- bare α-Al2O3(0001), surface Al atom (bonded to 3 O, and to Cl of the adsorbate; 0.4 Å above the adsorbate-free surface's top heavy atom; Al-O 1.71 to 1.81 Å, Al-adsorbate Cl 2.23 Å) beside intact adsorbed SnCl4, coverage 0.73 per nm²: HSE06 ΔSCF on r2SCAN+rVV10 geometries (remark: its lab check passed, but had no case like this; partly dissociated, with a bond stretched by over 18%; at best metastable, as a reacted form is lower) aluminum 2p3/2 core-electron binding energy shift (ΔCEBE) from the same level in the substrate 0.21 eV
- ZrO2 + 6.25 at.% Sr + 6.25 at.% W (cation basis), orthorhombic Pbca, antipolar, stress-free, one quasi-random Zr28Sr2W2O64 cell: DFT-LDA (remark: not checked against measurements) E − E_Pca2_1 -13.1 meV per formula unit
- Co (#194), in uniaxial strain normal to (10-10), lateral lattice held: DFT (PBEsol) (remark: past the first instability in PBEsol) net magnetic moment M per 2-atom cell at tensile strain ε = 15% 3.38 Bohr magnetons, net magnetic moment M per 2-atom cell at tensile strain ε = 18% 3.43 Bohr magnetons, net magnetic moment M per 2-atom cell at tensile strain ε = 21% 3.48 Bohr magnetons, net magnetic moment M per 2-atom cell at tensile strain ε = 24% 3.53 Bohr magnetons, net magnetic moment M per 2-atom cell at tensile strain ε = 27% 3.56 Bohr magnetons, net magnetic moment M per 2-atom cell at tensile strain ε = 30% 3.59 Bohr magnetons
- octafluorocyclobutane adsorbed on bare AlN(10-10), coverage 1.08 per nm², intact: rev-vdW-DF2//r2SCAN+rVV10 (remark: not checked against measurements) adsorption energy E_ads (negative = exothermic) -0.44 eV
- OH added to a Si dangling bond backed by two N and one O, near the interface between Si2N2O and the (001) face of Si, 3.4 Å into the amorphous Si2N2O from interface 2: r2SCAN meta-GGA (remark: one site in one model; shallow levels aren't counted; a lower structure may be missing; the passivant also bonds to other atoms) Fermi-level-independent charge state within the band gap of Si 0.00 e
- amorphous In-Ga-Zn oxide (In:Ga:Zn = 1:3:6), In atom (bonded to 4 O; 3.96 Å from the defect) at an O vacancy holding two H (charge 0; as two H on metals; the missing O was bonded to 4 Zn; nearest metals Zn at 1.8 Å, Zn at 2.1 Å, Zn at 2.4 Å, Zn at 2.8 Å and Ga at 3.4 Å): r2SCAN meta-GGA (remark: such values missed their lab check, which had only other elements; a learned potential made the glass) ¹¹⁵In C_Q -279 MHz, quadrupolar asymmetry parameter ηQ 0.72
- MoP (P-6m2), F migration by the interstitial mechanism, in the fastest direction, along [001], under 1 bar each of HF and H2, as if the solution stayed dilute and no compound formed: PBEsol + harmonic transition-state theory on rescaled r2SCAN geometries and vibrations (remark: not checked against measurements) log₁₀[Φ/(atoms m⁻¹ s⁻¹)] at 100 °C -64.3, log₁₀[Φ/(atoms m⁻¹ s⁻¹)] at 400 °C -27.5, log₁₀[Φ/(atoms m⁻¹ s⁻¹)] at 800 °C -10.4
- interstitial H atom close to the interface of a-Al2O3 with bixbyite-type In2O3(001), 4.9 Å into the amorphous Al2O3 from interface 2, bonded to 1 O at charge +1, bonded to 2 Al at charge -1, Fermi level at the VBM of bixbyite In2O3, against H2 molecules: r2SCAN meta-GGA (remark: one site in one model; its depth differs with its charge; not checked against measurements) formation energy for a defect charge of -1 3.94 eV
- gaseous ScH(NEtMe)2, name: bis(ethylmethylamido)hydridoscandium: ωB97M-V without VV10//ωB97X-D3(BJ) (remark: not checked against measurements) mean static electronic polarisability 20.4 Å³
- TaF5 adsorbed on Si-terminated TaSi2(10-12) precovered with 13.8 H per nm², 1.53 nm² cell: rev-vdW-DF2 max. Ta-F bond length (adsorbate) 1.90 Å
- bond-breaking step Si2H6* → SiH3SiH2* + H* on fluorine-precovered molybdenum (321), 10.8 F nm⁻², 1.11 nm² cell: rev-vdW-DF2 (remark: this method missed its lab check on clean surfaces' barriers; an adsorbed state may be short-lived; the saddle is mainly another motion than the bond's breaking) activation barrier for the back reaction starting from separately adsorbed products 0.08 eV
- β-Ga2O3, Ti–O defect pair (Ti_Ga–O_i), charge 0, spin 1/2, on the Ga site with 6 O at a mean 2.00 Å, about C1 symmetry, nucleus: Ga with 4 O at 1.83 to 1.90 Å, 2.38 Å from the atom with the most spin: HSE06 hybrid DFT (remark: this charge is never the stable one; the isotropic part lacks core polarization) smallest-magnitude principal value of the ⁶⁹Ga hyperfine tensor -33.9 MHz, gallium-69 hyperfine parameter along the principal axis of second-strongest coupling -34.9 MHz, principal value of A(⁶⁹Ga) with the greatest magnitude -37.0 MHz
- OH-covered monoclinic HfO2(-111) (2.3 terminal OH nm⁻², 2.3 bridging OH nm⁻²), gain peak (mostly the antisymmetric C-H stretch of CH3 bonded to Al) in the infrared difference spectrum (after less before, reacting groups only, field normal to the surface, 20 cm-1 line width) of the step O-H* + AlMe3 → O-AlMe2* + CH4, 1.3 nm² cell: r2SCAN+rVV10 (remark: such values missed their lab check in r2SCAN+rVV10; the product may have lower forms) harmonic frequency ω 3068 cm^-1
- bixbyite O3Y2, O-site Cl (Cl_O), charge 0, spin 1/2, about C1 symmetry, nucleus: Y with 6 O at 2.27 to 2.34 Å, 3.62 Å from the atom with the most spin: PBEsol on HSE06 geometries (remark: hardly checked against measurements for such a metal; the orbital term is left out, and may be large; the isotropic part lacks core polarization) ⁸⁹Y isotropic hyperfine coupling constant -28.2 MHz, axial component b of the ⁸⁹Y hyperfine tensor (where A∥ = a + 2b) -1.32 MHz
- A-type La2O3, F–N defect pair (F_O–N_O), charge -1, spin 1/2, on the O site with 6 La at a mean 2.73 Å and the O site with 4 La at a mean 2.39 Å, about Cs symmetry: PBEsol on HSE06 geometries (remark: this charge is never the stable one; the defect's images may have set the spin's place) N↑ − N↓ summed over all F atoms 0.01 electrons, N↑ − N↓ summed over all La atoms 0.56 electrons, N↑ − N↓ summed over all N atoms 0.05 electrons, N↑ − N↓ summed over all O atoms 0.38 electrons
- Al2O3 on As-terminated In0.5Ga0.5As(001), As atom (bonded to 1 H at 1.51 Å, 1 As at 2.44 Å, 1 Ga at 2.50 Å and 1 In at 2.71 Å; bonded to the added H; 1.4 Å into the In0.5Ga0.5As from the interface) at a regular As-As bond with added 2 H (charge +2; 1.1 Å into the In0.5Ga0.5As from the interface) in a stack: HSE06 ΔSCF (remark: atoms' shifts narrowly missed their lab check; one small model of the interface; the alloy is an ordered stand-in; atoms move off their sites) ΔEB(As 3d) with respect to the mean EB inside the In0.5Ga0.5As without the defect 1.73 eV
- argutite (GeO2), Ge-site Ag (Ag_Ge), charge -1, spin 1, about D2h symmetry, nucleus: Ag with 6 O at 2.04 to 2.06 Å, part of the defect and with the most spin: PBEsol on HSE06 geometries ∫(ρ↑ − ρ↓) dV over the atom's Voronoi cell 0.841 electrons
- PCl(NiPr2) + Cl⁻ channel of DEA to gaseous PCl2(NiPr2): ωB97M-V//ωB97X-D3(BJ) (remark: not checked against measurements) thermochemical reaction threshold ΔE(0 K) 0.00 eV
- tantalum interstitial in amorphous Ta39Al14N47, relaxed from the largest voids, mean over sites: PBEsol on r2SCAN geometries (remark: not checked against measurements; a learned potential made the glass) E_sol vs. bulk Ta 0.98 eV
- pristine (110) surface of rutile SnO2, ordered monolayer of the phosphonic acid C6H6F9O3P (R-PO(OH)2 → RPO3H* + H*, R = 1H,1H,2H,2H-perfluorohexyl, H* on a surface anion): rev-vdW-DF2 (remark: not checked against measurements; sensitive to the slab's thickness; a small difference, which magnifies errors; at one density or more, a proton has passed between the heads, so the equation gives their average form; at one density or more, protons moved, so the layer isn't quite the equation's product) reaction energy ΔEr per molecule inserted into the monolayer (from 2.33 to 3.11 molecules/nm², negative if downhill) -1.9 eV
- a parallel bilayer of CdI2-type ZnCl2 in AbC AbC stacking, sites lettered from the bottom, anions in capitals: rev-vdW-DF2 (remark: not checked against measurements) valence-band maximum (VBM) vs. vacuum above the slab -7.944 eV, conduction band edge with respect to the vacuum level above the slab -3.682 eV
- monoclinic O2Zr, Cl–Mg defect pair (Cl_O–Mg_Zr), charge -1, on the O site with 3 Zr at 2.05 to 2.16 Å: r2SCAN meta-GGA (remark: such values missed their lab check) initial-state O 1s core-level binding-energy shift relative to the perfect crystal, averaged over 2 atoms 2.2 Å from the defect center -0.64 eV, initial-state O 1s core-level shift ΔEB with respect to the perfect crystal for the atom at 2.4 Å from the defect centre -0.67 eV, initial-state O 1s core-level shift ΔEB with respect to the perfect crystal for the atom at 2.6 Å from the defect centre -0.66 eV, initial-state O 1s core-level shift ΔEB with respect to the perfect crystal for the atom at 2.7 Å from the defect centre -0.55 eV, initial-state O 1s core-level shift ΔEB with respect to the perfect crystal for the atom at 3.1 Å from the defect centre -0.37 eV, initial-state O 1s core-level shift ΔEB with respect to the perfect crystal for the atom at 3.4 Å from the defect centre -0.06 eV
- 4H-CSi (#186), S–Ti defect pair (S_C–Ti_Si), 4H polytype, charge +1, spin 1/2, on the quasi-cubic site of C and the quasi-cubic site of Si, about Cs symmetry, nucleus: C with 3 Si at 1.83 to 1.84 Å and 1 Ti at 2.04 Å, 2.04 Å from the atom with the most spin, mean of 2 alike: r2SCAN on HSE06 geometries (remark: not fully relaxed) ∫(ρ↑ − ρ↓) dV over the atom's Voronoi cell 0.028 electrons
- O at a subsurface interstitial site of the C54-phase TiSi2(131) surface terminated by both Si and Ti, axes a < b < c, 1.4 O atoms/nm², most stable site up to 2.15 Å deep: rev-vdW-DF2 (remark: run without spin, though it may be magnetic) vertical position of O above the clean surface's outermost atoms -0.58 Å, d_min(O–Si) 1.72 Å, d_min(O–Ti) 1.98 Å, Bader charge on O -1.42 e